Calculated properties

## Mo<sub>2</sub>S<sub>3</sub>Se [No. 156], Vac<sub>Mo</sub><sup>0</sup> (next to 6 S), 24-atom cell, from the pure elements
PBE+D3(BJ) results
formation energy: 6.89 eV

## tantalum disilicide [No. 153], Vac<sub>Si</sub><sup>0</sup> (site 1 of 2), 27-atom cell, Si-rich
DFT-PBEsol results
formation energy: 2.52 eV

## Ti5CN4 [C2/m], neutral Ti vacancy (next to 6 N), 30-atom cell, from the pure elements
DFT-PBEsol results
formation energy: 4.00 eV

## TiTaAlC [No. 164], Vac<sub>Ta</sub><sup>0</sup>, 32-atom cell, from the pure elements
DFT-r2SCAN results
remark: doubtful: it includes the strain energy of another functional's geometry
formation energy: 3.87 eV

## Al<sub>2</sub>NP [No. 156], O<sub>i</sub><sup>0</sup>, under -2% of biaxial strain in the (0001) plane (on the ordered crystal's own axes), 36-atom cell, from the pure elements
DFT-PBEsol results
formation energy: -2.09 eV

## SnGeSi<sub>14</sub> [No. 8], Vac<sub>Si</sub><sup>0</sup> (site 10 of 10), 32-atom cell, from the pure elements
SevenNet-0 (machine-learned potential) results
formation energy: 1.18 eV

## ZrSnS<sub>2</sub>Se<sub>2</sub> [No. 6], S<sub>Se</sub><sup>0</sup> (next to 2 Sn and 1 Zr), 24-atom cell, from the pure elements
PBE+D3(BJ) results
formation energy: -0.30 eV

## TiCrC<sub>2</sub> [No. 166], Vac<sub>Ti</sub><sup>0</sup>, 28-atom cell, from the pure elements
DFT-PBE results
remark: doubtful: it includes the strain energy of another functional's geometry
formation energy: 5.16 eV

## rock salt lead monotelluride, Cu<sub>i</sub><sup>0</sup>, 32-atom cell, Pb-rich
PET-OMat-S (machine-learned potential) results
formation energy: 0.67 eV

## CsKO [F-43m], neutral K vacancy, 48-atom cell, from the pure elements
DFT-PBEsol results
remark: doubtful: it includes the strain energy of another functional's geometry
formation energy: 0.69 eV

## WMoS<sub>2</sub>Se<sub>2</sub> [No. 187], Vac<sub>Mo</sub><sup>0</sup>, 24-atom cell, from the pure elements
rev-vdW-DF2 results
remark: doubtful: it includes the strain energy of another functional's geometry
formation energy: 6.59 eV

## Al3PAs2 [P3m1], neutral As-on-P antisite, 24-atom cell, from the pure elements
DFT-PBE results
remark: doubtful
formation energy: 0.27 eV